We ran rVV10 on orthorhombic C2N2S2Se (space group Pnma, No. 62) (ε_biax = +1.2% in the (001) plane) and found that its calculated band-gap energy is 1.80 eV.